r2SCAN+rVV10 and r2SCAN predicts that InGaAsP (No. 160) has a mean longitudinal polar phonon of 36 meV.
r2SCAN+rVV10 and r2SCAN predicts that K2AgBi (No. 63) has a mean longitudinal polar phonon of 13 meV.
r²SCAN gives YSc2N3 (No. 164) a mean longitudinal polar phonon of 76 meV.
r2SCAN+rVV10 and r2SCAN gives Ba3Te2S (No. 164) a mean longitudinal polar phonon of 22 meV.